the gas-phase dissociative ionization e⁻ + Si(iBu)Cl3 → Si(iBu)Cl2 + Cl⁺ + 2 e⁻ | B2GP-PLYP-D3(BJ)//ωB97X-D3(BJ) (remark: not checked against measurements) | thermodynamic threshold energy at 0 K: 17.59 eV
gas-phase ion-pair formation e⁻ + CH2=NH → CH2⁺ + NH⁻ + e⁻, parent molecule: methanimine | CCSD(T)//ωB97X-D3(BJ) (remark: not checked against measurements) | thermodynamic threshold energy at 0 K: 16.71 eV
gas-phase ion-pair formation e⁻ + AlMe3(NMe3) → AlMe3⁻ + NMe3⁺ + e⁻ | PBE0-D3(BJ)//ωB97X-D3(BJ) (remark: not checked against measurements) | thermodynamic threshold energy at 0 K: 8.70 eV
the gas-phase dissociative electron attachment e⁻ + RhOBr2 → RhBr2 + O⁻ | r2SCAN-D4//ωB97X-D3(BJ) (remark: not checked against measurements) | thermodynamic threshold energy at 0 K: 2.64 eV
gas-phase DEA channel Ru(NH₂)₂ + e⁻ → Ru(NH₂) + NH₂⁻ | PBE0-D3(BJ)//ωB97X-D3(BJ) (remark: not checked against measurements; a ground state's spin is unsure) | thermodynamic threshold energy at 0 K: 2.57 eV
gas-phase dissociative ionization e⁻ + AlMe(NMe2) → Al(NMe2) + CH3⁺ + 2 e⁻ | ωB97M-V//ωB97X-D3(BJ) (remark: not checked against measurements) | thermodynamic threshold energy at 0 K: 11.27 eV
electron-impact dissociative attachment of SiHClI gas forming SiHCl and I⁻ | CCSD(T)//ωB97X-D3(BJ) (remark: not checked against measurements) | thermodynamic threshold energy at 0 K: -1.13 eV
the gas-phase dissociative electron attachment e⁻ + PH2(SiMe3) → PH(SiMe3)⁻ + H | ωB97M-V//ωB97X-D3(BJ) (remark: not checked against measurements) | thermodynamic threshold energy at 0 K: 1.82 eV
gas-phase dissociative ionization e⁻ + Sn(OtBu)3 → Sn(OtBu)2 + OtBu⁺ (rearranged) + 2 e⁻ | B2GP-PLYP-D3(BJ)//ωB97X-D3(BJ) (remark: not checked against measurements) | thermodynamic threshold energy at 0 K: 7.28 eV
gas-phase dissociative ionization e⁻ + TaCl5(NMe3) → TaCl5⁺ + NMe3 + 2 e⁻ | PBE0-D3(BJ)//ωB97X-D3(BJ) (remark: not checked against measurements) | thermodynamic threshold energy at 0 K: 11.14 eV
gas-phase dissociative ionization e⁻ + PtMe2 → PtMe + CH3⁺ + 2 e⁻ | PBE0-D3(BJ)//ωB97X-D3(BJ) (remark: not checked against measurements; includes a large, rough spin-orbit shift) | thermodynamic threshold energy at 0 K: 12.66 eV
gas-phase dissociative electron attachment e⁻ + dmbd → CH3CCH2⁻ + CH3CCH2, parent molecule: 2,3-dimethyl-1,3-butadiene | B2GP-PLYP-D3(BJ)//ωB97X-D3(BJ) (remark: not checked against measurements) | thermodynamic threshold energy at 0 K: 4.02 eV
F atom elimination from SiHFI₂ upon gas-phase electron capture to leave the SiHI₂⁻ anion | r2SCAN-D4//ωB97X-D3(BJ) (remark: not checked against measurements) | thermodynamic threshold energy at 0 K: 3.55 eV
the gas-phase dissociative electron attachment e⁻ + ZrCl2(NH2)2 → ZrCl2(NH2) + NH2⁻ | PBE0-D3(BJ)//ωB97X-D3(BJ) (remark: not checked against measurements) | thermodynamic threshold energy at 0 K: 3.59 eV
the gas-phase dissociative ionization e⁻ + InMe(OH)2 → In(OH)2 + CH3⁺ + 2 e⁻ | B2GP-PLYP-D3(BJ)//ωB97X-D3(BJ) (remark: not checked against measurements) | thermodynamic threshold energy at 0 K: 12.37 eV
the gas-phase ion-pair formation e⁻ + GeF2(OH) → GeF(OH)⁺ + F⁻ + e⁻ | ωB97M-V//ωB97X-D3(BJ) (remark: not checked against measurements) | thermodynamic threshold energy at 0 K: 10.12 eV
Cl-atom loss on electron ionization of gaseous BCl(NH₃) (products: B(NH₃)⁺ + Cl + 2 e⁻) | ωB97M-V//ωB97X-D3(BJ) (remark: not checked against measurements) | thermodynamic threshold energy at 0 K: 10.78 eV
gas-phase ion-pair formation e⁻ + SnMe(SiH3) → Sn(SiH3)⁺ + CH3⁻ + e⁻ | CCSD(T)//ωB97X-D3(BJ) (remark: not checked against measurements) | thermodynamic threshold energy at 0 K: 9.36 eV
gas-phase dissociative ionization e⁻ + Si(CH2tBu)Cl3 → SiCl3 + CH2tBu⁺ (rearranged) + 2 e⁻ | r2SCAN-D4//ωB97X-D3(BJ) (remark: not checked against measurements) | thermodynamic threshold energy at 0 K: 9.96 eV
SF₄ + Br⁺ + 2e⁻ channel in the electron ionization of gas-phase SF₄Br | CCSD(T)//ωB97X-D3(BJ) (remark: not checked against measurements; a species has a lower, rearranged form; the neutral has a lower form) | thermodynamic threshold energy at 0 K: 10.81 eV
the gas-phase dissociative electron attachment e⁻ + B(OH) → B⁻ + OH | ωB97M-V//ωB97X-D3(BJ) (remark: not checked against measurements) | thermodynamic threshold energy at 0 K: 6.52 eV
gas-phase dissociative electron attachment e⁻ + GaMe(NCO) → Ga(NCO) + CH3⁻ | B2GP-PLYP-D3(BJ)//ωB97X-D3(BJ) (remark: not checked against measurements) | thermodynamic threshold energy at 0 K: 0.94 eV
gas-phase dissociative electron attachment e⁻ + Zn(dmae)2 → Zn(dmae) + dmae⁻, dmae: 2-dimethylaminoethoxo | PBE0-D3(BJ)//ωB97X-D3(BJ) (remark: not checked against measurements) | thermodynamic threshold energy at 0 K: 2.41 eV
gas-phase dissociative ionization e⁻ + TiCl2(OtBu) → TiCl(OtBu)⁺ + Cl + 2 e⁻ | B2GP-PLYP-D3(BJ)//ωB97X-D3(BJ) (remark: not checked against measurements) | thermodynamic threshold energy at 0 K: 11.64 eV